DFT results

1. orthorhombic tantalum niobium tungsten selenide (Ta$_{2}$NbWSe$_{8}$) [Pmm2]: r2SCAN+rVV10 largest Ta–ligand distance in the first coordination shell 2.607 Å